TiV4AlC2 (No. 187) was studied in PBEsol, where its DOS within ~0.2 eV of EF equals 0.920 states/eV per atom. Within vdW-DF2, BaSrZn2SiGe (No. 156) is found to have a DOS within ~0.2 eV of EF of 0.220 states/eV per atom. NbFe4Pd (No. 216) was studied in PBEsol+SOC, where its DOS within ~0.2 eV of EF equals 1.072 states/eV per atom, its maximum spin magnetic moment on a single atom equals 1.978 μ_B and its maximum absolute local orbital moment equals 0.052 μ_B. Within HSE06, CaZn3Ga (I4mm) is found to have a DOS within ~0.2 eV of EF of 0.322 states/eV per atom. Within HSE06, Ru2GaAl (No. 123) is found to have a DOS within ~0.2 eV of EF of 0.675 states/eV per atom and an average band velocity magnitude at EF of 5.227 10⁵ m/s. Within r²SCAN, BaMg2AgSi (No. 107) is found to have a DOS within ~0.2 eV of EF of 0.414 states/eV per atom, a Drude plasma energy ħω_p averaged over directions of 3.900 eV, an in-plane Drude plasma frequency of 3.693 eV, a Drude plasma frequency for light polarized along c of 4.283 eV, an orientation-averaged ρλ product of 19.91 10⁻¹⁶ Ω m² and a ρλ figure of merit for basal-plane transport of 20.21 10⁻¹⁶ Ω m². Hf2IrRh (Fm-3m) (on the lattice of Y2IrRh) was studied in r2SCAN+D3(BJ)-ATM, where its DOS within ~0.2 eV of EF equals 0.864 states/eV per atom and its average band velocity magnitude at EF equals 4.562 10⁵ m/s. MgLa3Y2 (No. 123) (+0.75% uniaxial strain along [110]) was studied in OFR2, where its DOS within ~0.2 eV of EF equals 1.466 states/eV per atom, its strain energy per atom equals 0.126 meV/atom and its uniaxial stress (tension positive) equals 0.158 GPa.